Relaxed structures from a DFT study of these cases:
- (cyclopentadienyl)tris(dimethylamido)hafnium adsorbed on a full inhibitor layer of butanethiol (bound by BuSH → C4H9S* + ½ H2; 6.1 per nm²) on bare W(110)
- the reaction HfCp(NMe2)3 → C11H22HfN3* + H* (by C-H scission; HfCp(NMe2)3 = (cyclopentadienyl)tris(dimethylamido)hafnium) at a full inhibitor layer of butanethiol (bound by BuSH → C4H9S* + ½ H2; 6.1 per nm²) on bare W(110)
- the reaction [C4H9S]* + HfCp(NMe2)3 → NMe2* + [C4H9S]Hf(C5H5)(NMe2)2 (HfCp(NMe2)3 = (cyclopentadienyl)tris(dimethylamido)hafnium) at a full inhibitor layer of butanethiol (bound by BuSH → C4H9S* + ½ H2; 6.1 per nm²) on bare W(110)
- the reaction HfCp(NMe2)3 → Hf(C5H5)(NMe2)2* + NMe2* (HfCp(NMe2)3 = (cyclopentadienyl)tris(dimethylamido)hafnium) at a full inhibitor layer of butanethiol (bound by BuSH → C4H9S* + ½ H2; 6.1 per nm²) on bare W(110)
- (cyclopentadienyl)tris(dimethylamido)hafnium adsorbed on a full inhibitor layer of butanethiol (bound by BuSH → C4H9S* + ½ H2; 6.1 per nm²), less one molecule per cell, on bare W(110)
- the reaction HfCp(NMe2)3 → C11H22HfN3* + H* (by C-H scission; HfCp(NMe2)3 = (cyclopentadienyl)tris(dimethylamido)hafnium) at a full inhibitor layer of butanethiol (bound by BuSH → C4H9S* + ½ H2; 6.1 per nm²), less one molecule per cell, on bare W(110)
- the reaction HfCp(NMe2)3 → Hf(C5H5)(NMe2)2* + NMe2* (HfCp(NMe2)3 = (cyclopentadienyl)tris(dimethylamido)hafnium) at a full inhibitor layer of butanethiol (bound by BuSH → C4H9S* + ½ H2; 6.1 per nm²), less one molecule per cell, on bare W(110)
- the reaction [C4H9S]* + HfCp(NMe2)3 → NMe2* + [C4H9S]Hf(C5H5)(NMe2)2 (HfCp(NMe2)3 = (cyclopentadienyl)tris(dimethylamido)hafnium) at a full inhibitor layer of butanethiol (bound by BuSH → C4H9S* + ½ H2; 6.1 per nm²), less one molecule per cell, on bare W(110)

They can include metastable forms and reference structures, such as a clean host or a free molecule. Learned potentials proposed many of the starting structures, and made any amorphous part.

A slab (C47H104HfN3S9W84), relaxed in r2SCAN+rVV10 with the first 42 atoms held:
248
Lattice="12.9382 0 0 -5.9863 11.47 0 0 0 35" pbc="T T F"
W 3.862 0.273 6
W 11.586 0.819 6
W 6.373 1.365 6
W 1.159 1.912 6
W 8.883 2.458 6
W 3.669 3.004 6
W -1.545 3.55 6
W 6.179 4.096 6
W 0.965 4.643 6
W 8.69 5.189 6
W 3.476 5.735 6
W -1.738 6.281 6
W 5.986 6.827 6
W 0.772 7.374 6
W 8.497 7.92 6
W 3.283 8.466 6
W -1.931 9.012 6
W 5.793 9.558 6
W 0.579 10.104 6
W -4.635 10.651 6
W 3.09 11.197 6
W 0 0 8.235
W 7.724 0.546 8.235
W 2.51 1.092 8.235
W 10.235 1.639 8.235
W 5.021 2.185 8.235
W -0.193 2.731 8.235
W 7.531 3.277 8.235
W 2.317 3.823 8.235
W 10.042 4.37 8.235
W 4.828 4.916 8.235
W -0.386 5.462 8.235
W 7.338 6.008 8.235
W 2.124 6.554 8.235
W -3.09 7.101 8.235
W 4.635 7.647 8.235
W -0.579 8.193 8.235
W 7.145 8.739 8.235
W 1.931 9.285 8.235
W -3.283 9.832 8.235
W 4.441 10.378 8.235
W -0.772 10.924 8.235
W 3.857 0.275 10.45
W 8.877 2.466 10.449
W 3.683 2.997 10.444
W -4.624 10.651 10.446
W 11.588 0.82 10.484
W 6.382 1.354 10.453
W 1.164 1.913 10.495
W -1.544 3.558 10.5
W 6.17 4.102 10.457
W 0.971 4.639 10.492
W 8.692 5.185 10.458
W 3.471 5.738 10.504
W -1.75 6.287 10.454
W 5.988 6.829 10.476
W 0.752 7.361 10.484
W 8.489 7.92 10.455
W 3.276 8.449 10.473
W -1.925 9.011 10.453
W 5.793 9.562 10.495
W 0.577 10.097 10.465
W 3.103 11.205 10.49
W 7.712 0.55 12.62
W 2.517 1.098 12.623
W 5.018 2.167 12.637
W -0.203 2.709 12.613
W 7.522 3.265 12.628
W 10.037 4.367 12.63
W 4.851 4.898 12.626
W -3.098 7.096 12.624
W -0.593 8.204 12.636
W 7.159 8.743 12.615
W -3.278 9.821 12.632
W 4.391 10.29 12.627
W -0.791 10.926 12.643
W 2.348 3.785 12.741
W 7.338 5.994 12.658
W 2.117 6.605 12.676
W 1.886 9.289 12.664
W 10.199 1.637 12.765
W -0.426 5.478 12.781
W 4.637 7.611 12.796
W -5.962 11.433 12.758
S 11.247 0.239 14.435
S 9.046 3.057 14.519
S 0.673 4.106 14.458
S -1.562 6.877 14.52
S 6.585 7.358 14.539
S 0.792 10.625 14.483
S -4.148 11.098 14.517
S 4.241 3.434 14.554
S 3.334 6.806 14.754
H 3.684 0.599 15.73
H 6.919 1.222 15.735
H 2.488 8.912 15.67
H 6.23 4.03 15.768
H 9.051 5.107 15.79
H 8.483 8.118 15.819
H -1.409 8.9 15.826
C 7.276 0.211 15.956
H 8.369 0.216 15.96
C 2.619 0.52 15.972
H 2.195 1.529 15.983
C 5.171 4.14 16.019
C 9.511 4.134 15.986
H 10.598 4.254 15.953
H 4.918 5.202 16.044
C -1.021 7.892 16.003
H 0.072 7.931 15.967
C 3.231 8.18 15.994
C 7.407 8.154 16.013
H 4.212 8.664 15.96
H 7.092 9.201 16.006
C 11.667 0.872 16.131
H -0.188 1.001 16.104
H 11.199 1.857 16.17
C 1.077 4.684 16.189
H 2.168 4.721 16.208
H 0.7 5.707 16.215
H 0.88 2.816 17.246
H 7.939 3.379 17.233
H -0.58 3.788 17.237
H 7.35 6.398 17.249
H -2.646 7.234 17.238
H -3.165 10.235 17.19
H 5.698 10.47 17.19
H -0.389 11.144 17.181
C 0.707 11.116 17.235
H 4.157 11.302 17.235
H 5.153 2.4 17.284
H 3.677 3.336 17.338
C 4.77 3.427 17.296
C 9.028 3.497 17.274
C 0.512 3.846 17.314
C -1.551 7.274 17.281
H 5.903 7.378 17.333
C 6.998 7.437 17.285
H 0.975 10.056 17.322
C -3.633 11.226 17.254
C 5.239 11.461 17.277
H 9.431 2.481 17.361
H -1.218 6.231 17.353
C 2.946 7.615 17.376
H -4.71 11.039 17.355
H 3.496 6.674 17.508
H 1.885 7.351 17.463
H 3.93 0.672 18.399
H 6.863 1.443 18.41
H 8.972 5.303 18.445
H 4.407 8.784 18.42
H 2.832 9.533 18.354
C 7.172 0.395 18.476
H 8.269 0.414 18.481
C 2.854 0.489 18.494
H 2.39 1.482 18.537
C 5.251 4.156 18.548
H 6.335 4.309 18.491
C 9.415 4.303 18.511
H 10.499 4.462 18.51
C -1.11 8.033 18.529
H -0.015 8.088 18.549
C 7.521 8.126 18.541
H 8.614 8.183 18.499
C 3.336 8.572 18.496
H -1.457 9.071 18.464
H 7.174 9.166 18.548
C 11.61 0.636 18.608
H -0.24 0.772 18.636
H 11.187 1.646 18.643
H 4.814 5.161 18.563
C 0.9 4.444 18.669
H 1.994 4.47 18.749
H 0.578 5.493 18.699
C 4.896 3.421 19.835
H 7.914 3.474 19.848
H -0.782 3.626 19.766
C 8.996 3.631 19.812
H -2.705 7.331 19.832
C -1.613 7.392 19.817
C 7.082 7.431 19.824
H -2.956 10.212 19.774
C -3.418 11.203 19.784
H -0.413 11.236 19.806
C 0.679 11.249 19.775
H 4.085 11.198 19.843
C 5.171 11.321 19.831
H 5.364 2.434 19.87
H 9.467 2.649 19.917
H 0.694 2.673 19.919
H 3.815 3.272 19.915
C 0.306 3.694 19.855
H -1.228 6.373 19.918
H 7.437 6.397 19.857
H 5.991 7.403 19.899
C 3.013 8.015 19.873
H 1.021 10.216 19.876
H 5.615 10.323 19.855
H -4.494 11.058 19.925
H 3.523 7.062 20.041
H 1.941 7.826 19.975
H 7.018 0.336 20.646
H 2.95 0.271 20.654
H 5.222 3.977 20.718
H 9.274 4.228 20.683
H 7.464 7.943 20.71
H -1.297 7.959 20.696
H 3.308 8.699 20.673
H 11.447 0.362 20.752
H 0.53 4.193 20.8
H 2.562 5.149 21.206
H 0.839 6.869 21.686
H 11.155 2.902 22.029
H 1.052 0.745 22.093
H -1.586 5.565 22.158
C 2.675 4.997 22.29
H 2.949 3.953 22.448
H 3.519 5.628 22.612
C 1.091 6.71 22.746
H -0.525 1.176 22.762
C -1.81 3.491 22.934
C 0.517 0.997 23.021
C -1.712 4.898 22.999
N 1.46 5.335 23.006
H 1.918 7.396 22.984
H 3.1 1.604 23.202
H 0.23 7.013 23.344
H 0.557 0.103 23.663
N 1.103 2.144 23.678
C 2.468 1.833 24.075
Hf 0.391 4.009 24.135
C 10.998 2.996 24.255
C -1.771 5.276 24.36
H 10.914 1.958 24.54
H 2.922 2.671 24.61
H 2.502 0.954 24.737
H -1.715 6.283 24.747
C -1.917 4.099 25.137
H 2.305 6.083 25.572
N 1.242 4.325 25.963
H -1.986 4.057 26.214
C 2.062 5.428 26.409
H 0.331 2.578 26.699
H 3.007 5.072 26.849
C 0.927 3.425 27.052
H 1.559 6.03 27.183
H 1.84 3.012 27.508
H 0.36 3.923 27.856

A slab (C47H104HfN3S9W84), relaxed in r2SCAN+rVV10 with the first 42 atoms held:
248
Lattice="12.9382 0 0 -5.9863 11.47 0 0 0 35" pbc="T T F"
W 3.862 0.273 6
W 11.586 0.819 6
W 6.373 1.365 6
W 1.159 1.912 6
W 8.883 2.458 6
W 3.669 3.004 6
W -1.545 3.55 6
W 6.179 4.096 6
W 0.965 4.643 6
W 8.69 5.189 6
W 3.476 5.735 6
W -1.738 6.281 6
W 5.986 6.827 6
W 0.772 7.374 6
W 8.497 7.92 6
W 3.283 8.466 6
W -1.931 9.012 6
W 5.793 9.558 6
W 0.579 10.104 6
W -4.635 10.651 6
W 3.09 11.197 6
W 0 0 8.235
W 7.724 0.546 8.235
W 2.51 1.092 8.235
W 10.235 1.639 8.235
W 5.021 2.185 8.235
W -0.193 2.731 8.235
W 7.531 3.277 8.235
W 2.317 3.823 8.235
W 10.042 4.37 8.235
W 4.828 4.916 8.235
W -0.386 5.462 8.235
W 7.338 6.008 8.235
W 2.124 6.554 8.235
W -3.09 7.101 8.235
W 4.635 7.647 8.235
W -0.579 8.193 8.235
W 7.145 8.739 8.235
W 1.931 9.285 8.235
W -3.283 9.832 8.235
W 4.441 10.378 8.235
W -0.772 10.924 8.235
W 3.858 0.275 10.449
W 8.878 2.466 10.449
W 3.685 2.997 10.443
W -4.624 10.651 10.448
W 11.588 0.818 10.485
W 6.383 1.353 10.452
W 1.163 1.911 10.493
W -1.544 3.557 10.499
W 6.17 4.102 10.457
W 0.972 4.639 10.491
W 8.691 5.186 10.458
W 3.472 5.74 10.503
W -1.75 6.288 10.453
W 5.988 6.83 10.477
W 0.751 7.362 10.484
W 8.489 7.92 10.456
W 3.275 8.448 10.474
W -1.926 9.012 10.454
W 5.792 9.561 10.495
W 0.577 10.098 10.465
W 3.103 11.205 10.49
W 7.714 0.551 12.618
W 2.52 1.102 12.62
W 5.019 2.168 12.639
W -0.205 2.709 12.614
W 7.524 3.265 12.628
W 10.037 4.368 12.626
W 4.85 4.898 12.623
W -3.099 7.097 12.626
W -0.593 8.203 12.634
W 7.16 8.744 12.613
W -3.278 9.824 12.636
W 4.39 10.286 12.63
W -0.789 10.926 12.644
W 2.346 3.784 12.73
W 7.338 5.996 12.659
W 2.117 6.602 12.677
W 1.886 9.288 12.666
W 10.201 1.635 12.769
W -0.429 5.479 12.78
W 4.634 7.609 12.804
W -5.962 11.434 12.761
S 11.238 0.216 14.432
S 0.674 4.099 14.446
S 9.051 3.063 14.52
S -1.563 6.872 14.523
S 6.585 7.366 14.541
S 0.794 10.642 14.486
S -4.14 11.12 14.522
S 4.263 3.435 14.567
S 3.327 6.779 14.757
H 3.678 0.661 15.73
H 6.902 1.259 15.706
H 6.313 3.99 15.702
H 2.41 8.835 15.721
H 8.989 5.111 15.787
H 8.496 8.111 15.812
H -1.379 8.913 15.799
C 7.259 0.254 15.948
H 10.584 4.343 15.91
H 0.103 7.942 15.92
H 8.352 0.262 15.963
C 2.616 0.564 15.974
H 2.174 1.565 15.977
C 5.267 4.161 15.971
C 9.507 4.164 15.972
H 5.067 5.235 15.957
C -0.989 7.907 15.98
C 3.173 8.117 16.031
C 7.42 8.183 16
H 4.139 8.632 16.024
H 7.137 9.238 15.963
C 11.643 0.764 16.16
H -0.208 0.854 16.156
H 11.211 1.764 16.227
C 1.05 4.627 16.194
H 2.14 4.614 16.245
H 0.717 5.665 16.229
H 0.72 2.744 17.186
H 8.018 3.279 17.233
H -0.677 3.802 17.185
H -3.116 10.301 17.214
H 5.604 10.329 17.163
H -0.417 11.226 17.175
C 0.678 11.176 17.23
H 4.085 11.201 17.214
H 5.178 2.481 17.312
C 4.867 3.533 17.29
C 9.089 3.506 17.272
C 0.415 3.791 17.282
H 7.277 6.452 17.258
H -2.584 7.259 17.261
C -1.488 7.311 17.281
H 5.89 7.514 17.346
C 6.986 7.509 17.286
H 0.926 10.112 17.32
C -3.622 11.274 17.262
C 5.171 11.33 17.272
H 9.59 2.535 17.376
H 3.773 3.522 17.378
H -1.142 6.274 17.37
H 1.844 7.161 17.436
C 2.888 7.492 17.388
H -4.691 11.047 17.352
H 3.492 6.581 17.501
H 3.89 0.787 18.426
H 6.879 1.504 18.398
H 6.54 4.321 18.398
H 5.117 5.327 18.441
H 8.854 5.314 18.416
H -1.386 9.138 18.414
C 7.158 0.447 18.47
H 8.255 0.434 18.481
C 2.821 0.564 18.506
H 2.318 1.539 18.539
C 5.45 4.284 18.484
C 9.395 4.364 18.495
H 10.457 4.632 18.494
C -1.028 8.106 18.5
H 0.066 8.172 18.493
C 7.563 8.178 18.529
H 8.657 8.18 18.468
H 4.237 8.727 18.501
H 7.267 9.233 18.538
H 2.607 9.348 18.451
C 11.545 0.46 18.624
C 3.187 8.424 18.555
H 12.635 0.571 18.659
H 11.146 1.479 18.681
C 0.811 4.315 18.664
H 0.549 5.377 18.735
H 1.904 4.274 18.762
H -0.934 3.578 19.72
H 0.452 2.491 19.783
H 7.977 3.418 19.846
C 0.156 3.544 19.802
C 5.046 3.674 19.817
C 9.04 3.669 19.803
C -1.496 7.501 19.817
C 7.113 7.51 19.823
H 5.522 10.127 19.84
H -2.948 10.29 19.783
H 3.998 11.013 19.825
C 5.085 11.129 19.829
C -3.442 11.266 19.793
C 0.639 11.327 19.77
H -0.453 11.354 19.798
H 5.389 2.638 19.906
H 9.596 2.732 19.911
H 3.958 3.664 19.92
H 7.421 6.461 19.854
H -2.587 7.43 19.856
H 6.024 7.532 19.916
C 2.906 7.78 19.905
H 0.942 10.281 19.879
H -4.513 11.084 19.922
H -1.099 6.49 19.952
H 3.499 6.869 20.03
H 1.853 7.496 19.998
H 6.996 0.405 20.639
H 2.901 0.34 20.67
H 5.453 4.236 20.661
H 9.27 4.301 20.663
H 7.533 8.009 20.7
H -1.17 8.101 20.67
H 3.146 8.451 20.734
H 11.349 0.151 20.764
H 0.429 3.946 20.78
H 2.298 5.098 21.263
H 2.646 2.641 21.461
H 10.943 2.594 22.004
H 0.343 1.301 22.086
H -2.297 6.202 22.16
C 2.278 5.16 22.362
C 2.731 2.837 22.542
H 1.606 5.978 22.629
H 3.784 3.087 22.738
H 3.294 5.437 22.684
H 10.203 4.596 22.752
C -0.268 1.557 22.94
C 11.438 2.245 22.898
N 1.853 3.908 22.96
H 2.509 1.909 23.07
C -2.334 5.561 23.053
H -0.41 7.401 23.216
N -1.029 5.422 23.664
H -3.052 6.025 23.747
Hf 0.154 3.8 24.091
C -0.55 6.732 24.079
C 10.981 2.407 24.23
C 0.045 1.301 24.294
H 10.073 2.906 24.533
H 0.403 6.654 24.606
H 0.929 0.801 24.664
H -1.268 7.222 24.754
C 11.934 1.822 25.093
H 2.956 4.184 25.518
N 0.909 4.358 25.903
H 11.883 1.788 26.171
C 2.283 4.384 26.352
H -1.042 4.651 26.631
H 2.545 5.366 26.775
C -0.006 4.653 26.985
H 2.475 3.637 27.138
H 0.188 5.647 27.416
H 0.07 3.924 27.807

A slab (C43H95HfN3S8W84), relaxed in r2SCAN+rVV10 with the first 42 atoms held:
234
Lattice="12.9382 0 0 -5.9863 11.47 0 0 0 35" pbc="T T F"
W 3.862 0.273 6
W 11.586 0.819 6
W 6.373 1.365 6
W 1.159 1.912 6
W 8.883 2.458 6
W 3.669 3.004 6
W -1.545 3.55 6
W 6.179 4.096 6
W 0.965 4.643 6
W 8.69 5.189 6
W 3.476 5.735 6
W -1.738 6.281 6
W 5.986 6.827 6
W 0.772 7.374 6
W 8.497 7.92 6
W 3.283 8.466 6
W -1.931 9.012 6
W 5.793 9.558 6
W 0.579 10.104 6
W -4.635 10.651 6
W 3.09 11.197 6
W 0 0 8.235
W 7.724 0.546 8.235
W 2.51 1.092 8.235
W 10.235 1.639 8.235
W 5.021 2.185 8.235
W -0.193 2.731 8.235
W 7.531 3.277 8.235
W 2.317 3.823 8.235
W 10.042 4.37 8.235
W 4.828 4.916 8.235
W -0.386 5.462 8.235
W 7.338 6.008 8.235
W 2.124 6.554 8.235
W -3.09 7.101 8.235
W 4.635 7.647 8.235
W -0.579 8.193 8.235
W 7.145 8.739 8.235
W 1.931 9.285 8.235
W -3.283 9.832 8.235
W 4.441 10.378 8.235
W -0.772 10.924 8.235
W 3.857 0.274 10.454
W 11.584 0.814 10.486
W 6.377 1.357 10.459
W 1.168 1.913 10.489
W 8.882 2.465 10.464
W 3.682 3.002 10.457
W -1.548 3.558 10.488
W 6.171 4.101 10.46
W 0.958 4.629 10.48
W 8.693 5.186 10.454
W 3.466 5.727 10.496
W -1.746 6.292 10.456
W 5.982 6.825 10.466
W 0.771 7.361 10.496
W 8.487 7.919 10.458
W 3.279 8.459 10.453
W -1.923 9.006 10.459
W 5.799 9.566 10.486
W 0.579 10.099 10.465
W -4.629 10.653 10.464
W 3.094 11.206 10.485
W 7.711 0.553 12.616
W 2.513 1.081 12.623
W 5.018 2.169 12.643
W -0.226 2.677 12.603
W 7.513 3.27 12.644
W 10.032 4.369 12.622
W 4.826 4.928 12.648
W 7.337 5.995 12.647
W 2.164 6.62 12.615
W -3.102 7.091 12.643
W -0.568 8.195 12.648
W 7.157 8.731 12.618
W -3.281 9.811 12.643
W 4.413 10.332 12.622
W -0.785 10.915 12.645
W 4.632 7.627 12.687
W 1.915 9.273 12.686
W 10.207 1.629 12.77
W 2.339 3.802 12.77
W -0.413 5.47 12.767
W 6.955 11.441 12.769
S 0.581 4.009 14.408
S 11.175 0.146 14.506
S 9.058 3.146 14.543
S 4.12 3.457 14.522
S -1.55 6.883 14.523
S 6.377 7.264 14.492
S 0.784 10.647 14.486
S -4.107 11.111 14.548
H 6.603 1.239 15.708
H 8.277 8.096 15.71
H 3.826 0.393 15.76
H 5.859 4.549 15.794
H 8.856 5.21 15.779
H -1.4 8.944 15.773
H 4.593 8.988 15.767
H 3.111 9.873 15.812
C 7.153 0.32 15.929
H 8.222 0.542 15.89
C 7.208 8.124 15.945
H 6.881 9.166 15.929
C 2.759 0.459 15.992
H 2.471 1.513 15.987
C 9.381 4.277 16.007
C 4.794 4.402 15.997
H 10.455 4.481 16.022
H 4.296 5.375 15.981
C -1.039 7.934 15.992
H 0.054 7.944 15.992
C 0.609 4.079 16.255
C 4.066 9.761 16.335
C 4.842 11.054 16.265
H 0.394 1.959 16.541
H -1.119 2.832 16.53
H 1.665 4.14 16.528
H 0.122 5.022 16.514
H 10.299 0.424 16.726
H 5.83 10.978 16.73
C -0.082 2.885 16.882
H 3.565 7.219 17.103
H 5.042 2.656 17.218
H 7.811 3.434 17.196
H 7.256 6.403 17.224
H -2.718 7.34 17.192
C 6.864 7.426 17.245
H -3.283 10.182 17.236
H -0.329 10.971 17.229
C 0.754 11.146 17.236
H 9.343 2.602 17.343
C 4.541 3.63 17.276
C 8.893 3.601 17.272
H 5.777 7.328 17.333
C -1.624 7.372 17.272
H 2.057 8.08 17.332
H 1.217 10.157 17.321
C -3.608 11.229 17.281
H 3.471 3.409 17.371
H -1.304 6.331 17.405
H -4.702 11.196 17.369
C 3.061 7.946 17.745
C 3.825 9.266 17.757
H 4.783 9.139 18.273
H 3.273 10.019 18.333
H 4.051 0.495 18.423
C 7.123 0.521 18.446
H 8.198 0.734 18.408
H 6.627 1.496 18.381
C -0.049 2.966 18.407
H 6.074 4.599 18.437
H 8.496 8.228 18.398
H -1.562 9.211 18.387
H 7.05 9.203 18.441
C 2.961 0.439 18.516
H 2.615 1.478 18.543
C 5.003 4.382 18.521
C 9.208 4.382 18.544
H 8.787 5.391 18.468
C -1.216 8.178 18.501
H -0.122 8.234 18.54
C 7.405 8.166 18.466
H 10.292 4.52 18.624
H 4.501 5.354 18.564
H 0.993 3.006 18.746
H -0.506 3.911 18.725
H 2.966 7.517 18.744
H -0.324 0.846 18.764
H 11.117 1.775 18.778
C -0.767 1.798 19.068
H 7.602 3.528 19.729
H 5.224 2.634 19.798
C 4.723 3.607 19.802
C 8.68 3.688 19.795
H 7.352 6.484 19.844
H -2.849 7.513 19.766
C 6.995 7.516 19.781
C -1.758 7.583 19.793
H -3.043 10.179 19.834
H -0.267 11.075 19.832
C -3.401 11.211 19.818
C 0.799 11.315 19.766
H 9.15 2.71 19.927
H 3.651 3.423 19.913
H 5.906 7.488 19.881
H 1.353 10.378 19.866
H -4.486 11.181 19.948
H -1.371 6.573 19.956
H -0.72 1.857 20.158
H 0.934 5.469 20.164
H 1.085 8.127 20.396
H 7.04 0.476 20.622
H 7.397 8.06 20.639
H 3.012 0.255 20.682
H 5.057 4.158 20.684
H 8.877 4.274 20.695
H -1.486 8.179 20.668
H -1.521 4.254 20.889
C 1.54 6.008 20.878
C 1.619 7.414 21.003
H -0.049 3.804 21.771
H -2.988 6.017 21.847
C -1.069 4.175 21.892
C 2.373 5.436 21.867
H 0.359 9.577 21.941
H 2.522 4.382 22.047
C 2.513 7.713 22.059
H -1.64 3.405 22.435
H 2.773 8.702 22.407
N -1.091 5.439 22.593
C 2.978 6.491 22.595
H -1.204 10.027 22.63
C -2.458 5.879 22.802
C -0.191 9.672 22.875
Hf 0.517 6.564 23.149
H -2.484 6.831 23.333
H 9.909 5.143 23.387
H 3.665 6.376 23.421
H 0.287 10.466 23.471
N -0.23 8.419 23.597
H -1.99 8.921 24.668
C -0.952 8.601 24.848
H -0.385 4.126 24.95
N 0.865 5.801 25.009
H 2.186 7.384 25.43
H -0.978 7.674 25.423
H -0.481 9.376 25.471
C 0.356 4.586 25.604
H 1.155 3.852 25.791
C 1.831 6.448 25.871
H 2.71 5.812 26.066
H -0.124 4.788 26.574
H 1.39 6.698 26.848

A slab (C43H95HfN3S8W84), relaxed in r2SCAN+rVV10 with the first 42 atoms held:
234
Lattice="12.9382 0 0 -5.9863 11.47 0 0 0 35" pbc="T T F"
W 3.862 0.273 6
W 11.586 0.819 6
W 6.373 1.365 6
W 1.159 1.912 6
W 8.883 2.458 6
W 3.669 3.004 6
W -1.545 3.55 6
W 6.179 4.096 6
W 0.965 4.643 6
W 8.69 5.189 6
W 3.476 5.735 6
W -1.738 6.281 6
W 5.986 6.827 6
W 0.772 7.374 6
W 8.497 7.92 6
W 3.283 8.466 6
W -1.931 9.012 6
W 5.793 9.558 6
W 0.579 10.104 6
W -4.635 10.651 6
W 3.09 11.197 6
W 0 0 8.235
W 7.724 0.546 8.235
W 2.51 1.092 8.235
W 10.235 1.639 8.235
W 5.021 2.185 8.235
W -0.193 2.731 8.235
W 7.531 3.277 8.235
W 2.317 3.823 8.235
W 10.042 4.37 8.235
W 4.828 4.916 8.235
W -0.386 5.462 8.235
W 7.338 6.008 8.235
W 2.124 6.554 8.235
W -3.09 7.101 8.235
W 4.635 7.647 8.235
W -0.579 8.193 8.235
W 7.145 8.739 8.235
W 1.931 9.285 8.235
W -3.283 9.832 8.235
W 4.441 10.378 8.235
W -0.772 10.924 8.235
W 3.857 0.274 10.454
W 11.583 0.814 10.487
W 6.376 1.357 10.459
W 1.168 1.913 10.489
W 8.882 2.465 10.464
W 3.682 3.002 10.457
W -1.548 3.559 10.489
W 6.171 4.102 10.46
W 0.957 4.629 10.48
W 8.693 5.186 10.454
W 3.465 5.727 10.496
W -1.746 6.292 10.456
W 5.982 6.825 10.465
W 0.77 7.361 10.496
W 8.487 7.919 10.459
W 3.278 8.459 10.452
W -1.922 9.007 10.459
W 5.8 9.566 10.486
W 0.579 10.1 10.465
W -4.629 10.653 10.464
W 3.093 11.207 10.486
W 7.71 0.552 12.617
W 2.513 1.082 12.623
W 5.018 2.169 12.643
W -0.226 2.677 12.601
W 7.513 3.271 12.643
W 10.033 4.369 12.622
W 4.827 4.929 12.647
W 7.337 5.995 12.647
W 2.164 6.62 12.614
W -3.102 7.091 12.643
W -0.568 8.196 12.649
W 7.157 8.73 12.618
W -3.281 9.811 12.642
W 4.413 10.331 12.621
W -0.786 10.916 12.645
W 4.632 7.627 12.687
W 1.914 9.273 12.686
W 10.205 1.631 12.77
W 2.34 3.801 12.771
W -0.414 5.472 12.768
W 6.958 11.442 12.769
S 0.58 4.01 14.405
S 11.174 0.147 14.501
S 9.057 3.147 14.543
S 4.119 3.459 14.522
S -1.55 6.883 14.524
S 6.373 7.262 14.49
S 0.78 10.643 14.486
S -4.108 11.109 14.548
H 6.594 1.241 15.697
H 8.271 8.096 15.709
H 3.823 0.406 15.755
H 5.85 4.556 15.801
H 8.849 5.21 15.781
H -1.379 8.937 15.783
H 4.591 8.995 15.779
H 3.109 9.883 15.814
C 7.144 0.323 15.925
H 8.212 0.546 15.892
C 7.201 8.13 15.94
H 6.879 9.174 15.916
C 2.755 0.465 15.987
H 2.461 1.518 15.981
C 9.376 4.278 16.008
C 4.783 4.411 15.998
H 10.449 4.484 16.027
H 4.287 5.384 15.973
C -1.033 7.922 16
H 0.06 7.917 16.004
C 0.598 4.084 16.252
C 4.062 9.772 16.34
C 4.839 11.065 16.264
H 0.4 1.963 16.542
H -1.12 2.822 16.516
H 1.652 4.156 16.531
H 0.101 5.024 16.505
H 10.296 0.438 16.719
H 5.827 10.992 16.73
C -0.087 2.886 16.877
H 3.555 7.236 17.136
H 5.016 2.668 17.226
H 7.808 3.415 17.187
H 7.233 6.415 17.226
H -2.725 7.352 17.192
C 6.849 7.442 17.242
H -3.269 10.191 17.238
H -0.345 10.975 17.219
C 0.736 11.156 17.233
C 4.522 3.647 17.279
C 8.887 3.599 17.271
C -1.631 7.365 17.276
H 5.761 7.354 17.33
H 2.048 8.105 17.347
H 1.204 10.17 17.33
C -3.604 11.235 17.28
H 9.351 2.607 17.35
H 3.45 3.434 17.373
H -1.33 6.318 17.406
H -4.698 11.192 17.368
C 3.05 7.973 17.767
C 3.817 9.291 17.766
H 4.774 9.167 18.285
H 3.265 10.051 18.332
H 4.046 0.524 18.418
C 7.09 0.542 18.44
H 8.162 0.77 18.405
H 6.58 1.509 18.37
C -0.066 2.973 18.401
H 6.063 4.599 18.443
H 8.486 8.237 18.394
H -1.539 9.199 18.399
H 7.046 9.222 18.434
C 2.957 0.455 18.513
H 2.598 1.489 18.539
C 4.988 4.4 18.521
C 9.177 4.388 18.544
H 8.737 5.388 18.461
C -1.214 8.159 18.511
C 7.394 8.182 18.461
H 10.258 4.548 18.631
H 4.502 5.381 18.553
H -0.119 8.192 18.558
H 0.973 3.028 18.748
H -0.538 3.913 18.713
H -0.314 0.852 18.765
H 11.114 1.759 18.765
H 2.949 7.556 18.77
C -0.773 1.798 19.063
H 7.582 3.494 19.713
H 5.168 2.659 19.813
C 4.686 3.641 19.807
C 8.654 3.688 19.792
H 7.33 6.505 19.843
H -2.868 7.522 19.766
C 6.979 7.538 19.778
C -1.776 7.57 19.798
H -3.024 10.195 19.83
H -0.291 11.078 19.824
C -3.394 11.223 19.815
C 0.77 11.337 19.762
H 9.152 2.725 19.938
H 3.61 3.478 19.913
H 5.89 7.518 19.878
H 1.341 10.41 19.87
H -4.478 11.182 19.949
H -1.41 6.552 19.96
H -0.734 1.861 20.152
H 0.945 5.534 20.177
H 1.133 8.183 20.453
H 6.996 0.506 20.616
H 7.384 8.082 20.635
H 3.016 0.272 20.679
H 5.025 4.192 20.686
H 8.821 4.285 20.69
H -1.495 8.157 20.677
H -1.572 4.277 20.836
C 1.526 6.051 20.927
C 1.623 7.452 21.076
H -0.06 3.835 21.65
C -1.084 4.171 21.819
C 2.299 5.45 21.947
H -3.04 5.984 21.895
H 0.377 9.63 21.954
H 2.42 4.39 22.118
C 2.469 7.721 22.18
H -1.617 3.364 22.347
H -1.253 10.059 22.482
N -1.118 5.402 22.573
H 2.729 8.7 22.555
C 2.887 6.483 22.72
C -2.491 5.797 22.83
C -0.265 9.716 22.828
Hf 0.422 6.602 23.171
H 9.903 5.014 23.379
H -2.534 6.714 23.422
N -0.357 8.464 23.546
H 0.141 10.517 23.468
H 3.529 6.345 23.577
H -2.206 8.949 24.464
C -1.182 8.647 24.731
H -0.458 4.162 24.991
N 0.685 5.911 25.071
H -1.241 7.726 25.314
H -0.774 9.435 25.382
H 1.893 7.576 25.512
C 0.216 4.683 25.672
H 1.046 4.003 25.922
C 1.562 6.637 25.966
H 2.46 6.057 26.231
H -0.328 4.879 26.609
H 1.052 6.893 26.907
